Crystal; System; Method; Shortest O–Ti distance between the molecule and the surface (O in the molecule, Ti in the surface) [Å]; Shortest C–Ti distance between the molecule and the surface (C in the molecule, Ti in the surface) [Å]; Δd_max(C–O)/d0 upon adsorption [%]; q_Bader of the adsorbed molecule [e]
bare TiN(100); hexafluoroacetylacetone (enol) adsorbed, 1.16 nm² cell; r²SCAN+rVV10; 2.01; 2.32; 12; -1.39